Calculated properties

Q: What does r2SCAN+rVV10 with HSE06 band edges give for Pnma NiSi(001) on I41/amd ZrSiO4(110) (remark: this method failed a lab check: a barrier's change between two metals on one substrate)?
A: The barrier height ΦBn is 1.46 eV and the barrier height ΦBp is 5.03 eV.

Task: estimate the r2SCAN+rVV10 with HSE06 band edges result for Pd(001) on BaF2(111) (fluorite structure).
Answer: barrier height ΦBn 4.07 eV

Task: estimate the r2SCAN+rVV10 with HSE06 band edges result for In(101) on ZrO2(210) (polar orthorhombic hafnia structure).
Answer: barrier height ΦBn 1.49 eV

Q: What does r2SCAN+rVV10 with HSE06 band edges give for a fcc Cu(110) contact on zinc-blende ZnTe(110) (remark: this method failed a lab check: a barrier's change between two metals on one substrate)?
A: The barrier height ΦBn is 0.955 eV and the barrier height ΦBp is 1.08 eV.

Q: What does r2SCAN+rVV10 with HSE06 band edges give for an AlB2-type YSi₂(10-11) contact on orthorhombic Ag₅SbS₄(010) (remark: this method failed a lab check: a barrier's change between two metals on one substrate)?
A: The barrier height ΦBn is 0.490 eV and the barrier height ΦBp is 0.990 eV.

Task: estimate the r2SCAN+rVV10 with HSE06 band edges result for a rhombohedral Ni₃S₂(21-31) contact on tetragonal Nd₂O₂Te(103) (remark: this method failed a lab check: a barrier's change between two metals on one substrate; 4f levels left out).
Answer: barrier height ΦBn 1.96 eV and barrier height ΦBp 0.216 eV

Task: estimate the r2SCAN+rVV10 with HSE06 band edges result for Pnma Ni2Ge(101) on I-42d AgInSe2(110) (remark: this method failed a lab check: a barrier's change between two metals on one substrate).
Answer: barrier height ΦBn -0.239 eV and barrier height ΦBp 1.12 eV

Task: estimate the r2SCAN+rVV10 with HSE06 band edges result for In(101)/MgF₂(110).
Answer: barrier height ΦBn 2.47 eV

Q: What does r2SCAN+rVV10 with HSE06 band edges give for a δ-Ni₂Si(001) contact on tetragonal K₂HgO₂(110) (remark: this method failed a lab check: a barrier's change between two metals on one substrate)?
A: The barrier height ΦBn is 0.944 eV and the barrier height ΦBp is 2.34 eV.

Q: What does r2SCAN+rVV10 with HSE06 band edges give for Fm-3m Al(111) on R-3m Ca2PI(0001) (remark: this method failed a lab check: a barrier's change between two metals on one substrate)?
A: The barrier height ΦBn is 0.770 eV and the barrier height ΦBp is 1.55 eV.

Q: What does r2SCAN+rVV10 with HSE06 band edges give for a rutile IrO₂(110) contact on trigonal HfS₂(0001) (remark: this method failed a lab check: a barrier's change between two metals on one substrate)?
A: The barrier height ΦBn is 0.856 eV and the barrier height ΦBp is 0.990 eV.

Task: estimate the r2SCAN+rVV10 with HSE06 band edges result for TiAl(101)/polar orthorhombic hafnia-type ZrO₂(100).
Answer: barrier height ΦBn 1.12 eV

Q: What does r2SCAN+rVV10 with HSE06 band edges give for monolayer Sb2Te3 on Ga(010) (remark: this method failed a lab check: a barrier's change between two contacts, against spectra)?
A: The barrier height ΦBn is -0.182 eV and the barrier height ΦBp is 0.916 eV.

Q: What does r2SCAN with HSE06 band edges give for a Li/GaP(100) stack (remark: this method failed a lab check: a barrier's change between two contacts on one III–V crystal; this method failed a lab check: a barrier's change between two nitrides or other such compounds on Si or Ge)?
A: The barrier height ΦBn is 0.828 eV and the barrier height ΦBp is 1.41 eV.

Task: estimate the r2SCAN+rVV10 with HSE06 band edges result for a hcp Tl(10-11) contact on hexagonal CdS(10-10) (remark: this method failed a lab check: a barrier's change between two metals on one substrate).
Answer: barrier height ΦBn 0.376 eV and barrier height ΦBp 1.82 eV

Task: estimate the r2SCAN+rVV10 with HSE06 band edges result for an orthorhombic YSi(010) contact on tetragonal AlInAs₂(100) [zincblende (110)] (remark: this method failed a lab check: a barrier's change between two metals on one substrate).
Answer: barrier height ΦBn 0.701 eV and barrier height ΦBp 0.697 eV

Task: estimate the r2SCAN+rVV10 with HSE06 band edges result for a Zr(0001) contact to 1L-WSSe (S side down) (remark: the sheet didn't stay whole; this method failed a lab check: a barrier's change between two contacts, against spectra).
Answer: barrier height ΦBn 0.695 eV and barrier height ΦBp 1.23 eV

Q: What does r2SCAN with HSE06 band edges give for Mg on InP(110) (remark: this method failed a lab check: a barrier's change between two contacts on one III–V crystal; this method failed a lab check: a barrier's change between two nitrides or other such compounds on Si or Ge)?
A: The barrier height ΦBn is -0.152 eV and the barrier height ΦBp is 1.49 eV.

Task: estimate the r2SCAN+rVV10 with HSE06 band edges result for a fcc Au(110) contact on C-type Lu₂O₃(110) (remark: this method failed a lab check: a barrier's change between two metals on one substrate).
Answer: barrier height ΦBn 2.96 eV and barrier height ΦBp 2.75 eV

Q: What does r2SCAN+rVV10 with HSE06 band edges give for Ir(111)/Ta₂O₅(110)?
A: The barrier height ΦBn is 2.17 eV.

Q: What does r2SCAN with hybrid band edges give for a-B₀.₇Si₀.₃O₁.₆₅ in contact with 4H-SiC (remark: a learned potential made the glass; this method failed a lab check: barrier for electrons)?
A: The conduction band offset ΔEc (positive if lower in 4H-SiC) is 3.64 eV.

Task: estimate the r2SCAN+rVV10 with HSE06 band edges result for an orthorhombic ScGe(010) contact on tetragonal ZnSnP₂(110) (remark: this method failed a lab check: a barrier's change between two metals on one substrate).
Answer: barrier height ΦBn 0.938 eV and barrier height ΦBp 0.779 eV

Q: What does r2SCAN with HSE06 band edges give for a V/CdS(0001) stack (remark: this method failed a lab check: a barrier's change between two contacts on one III–V crystal; this method failed a lab check: a barrier's change between two nitrides or other such compounds on Si or Ge)?
A: The barrier height ΦBn is -0.00794 eV and the barrier height ΦBp is 2.17 eV.

Q: What does r2SCAN+rVV10 with HSE06 band edges give for R-3m Pt2Te3(0001) on Fm-3m MgO(100) (remark: this method failed a lab check: a barrier's change between two metals on one substrate)?
A: The barrier height ΦBn is 4.61 eV and the barrier height ΦBp is 2.08 eV.

Q: What does r2SCAN+rVV10 with HSE06 band edges give for P-6m2 MoP(10-10) on P21 HfZrO4(001) [ferroelectric hafnia (100)], fit 2 (remark: this method failed a lab check: a barrier's change between two metals on one substrate)?
A: The barrier height ΦBn is 1.48 eV and the barrier height ΦBp is 4.24 eV.

Task: estimate the r2SCAN+rVV10 with HSE06 band edges result for a cubic CoAl(110) contact on cubic AlAs(110) (remark: this method failed a lab check: a barrier's change between two metals on one substrate).
Answer: barrier height ΦBn 0.396 eV and barrier height ΦBp 1.58 eV

Task: estimate the r2SCAN+rVV10 with HSE06 band edges result for a hexagonal Nb₂GaC(10-10) contact on tetragonal YPO₄(100) (remark: this method failed a lab check: a barrier's change between two metals on one substrate).
Answer: barrier height ΦBn 2.77 eV and barrier height ΦBp 5.10 eV

Q: What does r2SCAN+rVV10 with HSE06 band edges give for a fcc Au(100) contact on orthorhombic SrZrO₃(010) (remark: this method failed a lab check: a barrier's change between two metals on one substrate)?
A: The barrier height ΦBn is 2.39 eV and the barrier height ΦBp is 2.91 eV.

Q: What does r2SCAN+rVV10 with HSE06 band edges give for a CsCl-type SmRh(111) contact on hexagonal WSe₂(0001) (remark: this method failed a lab check: a barrier's change between two metals on one substrate; 4f levels left out)?
A: The barrier height ΦBn is 0.456 eV and the barrier height ΦBp is 0.959 eV.

Task: estimate the r2SCAN+rVV10 with HSE06 band edges result for a bcc Na(110) contact on tetragonal AgInSe₂(110) (remark: this method failed a lab check: a barrier's change between two metals on one substrate).
Answer: barrier height ΦBn -0.557 eV and barrier height ΦBp 1.44 eV

Task: estimate the r2SCAN+rVV10 with HSE06 band edges result for an orthorhombic IrGe(001) contact on hexagonal Nd₂O₃(01-11) (remark: this method failed a lab check: a barrier's change between two metals on one substrate; 4f levels left out).
Answer: barrier height ΦBn 2.14 eV and barrier height ΦBp 3.14 eV

Q: What does r2SCAN+rVV10 with HSE06 band edges give for a NbS₂ contact to 1L-WSSe (Se side down) (remark: this method failed a lab check: a barrier's change between two contacts, against spectra)?
A: The barrier height ΦBn is 1.99 eV and the barrier height ΦBp is -0.0629 eV.